Simulation summary

| Crystal | System | Functional | Remark | E_bind (> 0 is attractive) for (Mg_{Hf}–Ta_{Hf}) (q = +1) formed from Mg_{Hf} (q = 0) + Ta_{Hf} (q = +1) [eV] |
|---|---|---|---|---|
| baddeleyite-type hafnium oxide | pair made of a Mg-on-Hf substitution and a Ta-on-Hf substitution | DFT-HSE06 | the host may rearrange around Mg_Hf–Ta_Hf(+1) | 0.20 |